At the DFT-PBE level, a neutral N vacancy (next to 6 W) in W2MoN3 (P-6m2) (24-atom cell, from the pure elements) (remark: doubtful: it includes the strain energy of another functional's geometry) shows an energy of formation of 0.31 eV.
At the DFT-PBEsol level, zirconium replacing tantalum (Zr_Ta) (site 4 of 4) in Ta5NbN6 (Cm, #8) (substitution level 1/10) shows a unit cell dimension a of 10.40 angstrom, a b lattice parameter of 5.815 angstrom, a unit-cell edge length c of 5.199 angstrom, a ⟨d⟩ from the doped site to its 6 NNs of 2.209 angstrom and a relative change in volume per atom of 1.085 %.
At the MACE-MPA-0 (machine-learned potential) level, the rutile-type ruthenium dioxide (0 0 1) surface (7.7 Å thick film) shows an E_surf of 1.71 J/m².
According to DFT-r2SCAN, TaTiS2Se2 (C2/m, #12) has a N(E) within ~0.2 eV of EF of 0.380 states/eV per atom.
At the MACE-MPA-0+D3(BJ) (machine-learned potential) level, ScSbSe2Te (R3m, #160) shows a formation energy from the elements of -0.94 eV/atom.
At the TPSS level, TiNb2CN2 (Imm2) shows a N(E) within ~0.4 eV of EF of 0.362 states/eV per atom.
At the DFT (LDA) level, a neutral molybdenum-site vacancy (V_Mo) in 2H-molybdenum disulfide (P63/mmc, #194) (24-site supercell, μ_S at the S-rich limit) (remark: doubtful: it includes the strain energy of another functional's geometry) shows an energy of formation of 3.84 eV.
According to DFT-PBEsol, a neutral cobalt-site vacancy (V_Co) in CoF2 (cobalt(II) fluoride) (P42/mnm, #136) (24-site supercell, μ_F at the F-rich limit) (remark: doubtful) has an energy of formation of -4.46 eV.
According to DFT-PBE, a neutral boron-site vacancy (V_B) in calcite-type gallium borate (40-atom simulation cell) has a net μ_spin per cell of 3 μB and a largest on-site spin moment of 0.744 μB.
According to DFT-PBEsol, the HgZrS3 (11-20) surface (R-3c, #167) (6.6 Å thick film) has a ⟨dNN⟩ of 2.428 angstrom, a film thickness measured between the outermost atomic centers of 5.774 angstrom and a smallest interatomic separation of 2.390 angstrom.
At the SCAN level, Te3MoO12 (P4/mmm, #123) (remark: doubtful) shows a N(E) within ~0.4 eV of EF of 0.072 states/eV per atom.
According to DFT-r2SCAN, a neutral lead-site vacancy (V_Pb) (6-fold site) in Ni3Pb2S2 (R-3m, #166) (relative to the pure elements, supercell of 28 atoms) has an energy of formation of 1.61 eV.
According to DFT-r2SCAN, Sc3AlInN5 (Cm, #8) has a conduction-band effective mass of 0.58 m₀.
According to HSE06@PBE, the hexagonal lanthanum chloride (0001) surface (6.6 Å thick film) has a conduction band minimum below the vacuum level of 1.37 eV.
According to MACE-MPA-0 (machine-learned potential), Mg6Al2ScGaO12 (Pm, #6) has a VRH shear modulus G of 35.93 GPa, a VRH-averaged elastic modulus E of 99.47 GPa, a frequency of the highest optical mode at Γ in the computed cell of 754.0 cm-1, an alloy formation enthalpy from the R3m parent compounds Mg3AlGaO6 and Mg3AlScO6 of -4.217 meV atom⁻¹, a Poisson's ratio (Voigt–Reuss–Hill average) of 0.384 and a longitudinal acoustic velocity (polycrystalline average) of 7.612 km/s.
According to revPBE, ZrTi3S7O (Cm, #8) (remark: doubtful: it includes the strain energy of another functional's geometry) has an alloy formation enthalpy from the Cm parent compounds ZrTi3O8 and ZrTi3S8 of 24.98 meV atom⁻¹.
At the GLLB-SC level, a sheet of Mo2TeSSe2 shows a hole eff. mass (directional harmonic avg.) of 0.616 m₀.
According to DFT-PBE, Fe4Co (C2/m, #12) (remark: doubtful) has a N(E) within ~0.2 eV of EF of 1.630 states/eV per atom.
At the DFT (LDA) level, the Ni2GeSi (0 1 0) surface (Pmc21, #26) (11.5 Å thick film) (remark: doubtful: it includes the strain energy of another functional's geometry) shows an E_surf of 2.33 J/m².
At the DFT-PBE level, aluminum replacing silicon (Al_Si) (site 1 of 4) in GeSi4C4Sn (Cm, #8) (substitution level 1/12) (remark: doubtful) shows an energy of substitution of -0.56 eV.
At the SevenNet-l3i5 (machine-learned potential) level, TiVO4 (P-421m) shows a bulk modulus B0 of 219 GPa.
According to DFT-PBEsol, the Al3AsSb2 (0 1 0) surface (Imm2, #44) (6.4 Å thick film) has a conduction band minimum below the vacuum level of 5.07 eV.
At the DFT-PBE level, Ru2NiAl3 (Cmmm, #65) (remark: doubtful: it includes the strain energy of another functional's geometry) shows a formation energy from the elements of -0.70 eV/atom.
At the DFT-PBEsol level, ZrTiSi2 (Pmc21, #26) shows a unit cell dimension a of 3.699 angstrom, a b lattice parameter of 5.137 angstrom, a unit-cell edge length c of 6.737 angstrom, a density ρ of 5.065 g/cm3, a ⟨dNN⟩ of 2.528 angstrom and a smallest interatomic separation of 2.420 angstrom.
According to DFT-PBE, TaNbMo3 (R3m, #160) has a lowest zone-centre optic mode frequency (negative when imaginary) of 165.3 cm-1.
At the DFT-PBE level, Sc2InN3 (I4/mmm) shows a unit cell dimension a of 3.232 angstrom, a unit-cell edge length c of 13.82 angstrom, a density ρ of 5.676 g/cm3, a ⟨dNN⟩ of 2.233 angstrom and a mean In–neighbor distance (6 nearest neighbors) of 2.316 angstrom.
According to HSE03, the Si3Ge2Sn (11-20) surface (P3m1, #156) (slab thickness 4.0 Å, H-passivated) has an IP of 5.32 eV.
At the DFT-PBEsol level, the Ga4AlPAs4 (0 1 0) surface (Cm, #8) (7.9 Å thick film) shows a conduction band minimum below the vacuum level of 4.15 eV.
At the DFT-PBE level, the LiPdAgIn (1 1 0) surface (F-43m, #216) (6.8 Å thick film) shows an electron work function of 4.18 eV.
At the PBEsol+D3(BJ) level, a neutral tellurium-site vacancy (V_Te) (site 1 of 6) in a sheet of Bi3SbTe6 (20-atom simulation cell) shows an IP of 4.85 eV.
According to DFT-r2SCAN, CrAlB3 (Cm, #8) has a calculated E_gap of 0.00 eV.
At the r²SCAN+D3(BJ) level, the In3Ga2P3As2 (11-20) surface (R3m, #160) (6.1 Å thick film) shows a conduction band minimum below the vacuum level of 4.66 eV.